Computed values

bixbyite In2O3 (space group Ia-3), Ga on In's site next to interstitial F, charge 0, spin 1/2, on the In site with 6 O at a mean 2.18 Å, about C1 symmetry, nucleus: In with 1 F at 2.14 Å and 6 O at 2.15 to 2.27 Å, 2.24 Å from the atom with the most spin by r2SCAN on HSE06 geometries => quadrupole coupling eQVzz/h of ¹¹⁵In -97.5 MHz, net spin on the atom (in its Voronoi cell) -0.004 electrons